{"compound": "PbAg4SiS6", "space_group": "Cm, #8", "method": "MS1", "formation energy referenced to the Cmc21 phases of Ag2PbS3 and Ag2SiS3 [meV/atom]": 2.085}